Compound	Space group	Case	Functional	Remark	Pair binding energy (negative = bound) [eV]
Hf7TiIr4	Cm	close pair	PET-OMAD-S (machine-learned potential)	doubtful: the cells may differ in a second way, such as a distortion that only some of them made, so their differences needn't come from the stated change	0.180
Hf7SrC8	P4/mmm	well-separated dopants	LDA	doubtful: it includes the strain energy of another functional's geometry	0.281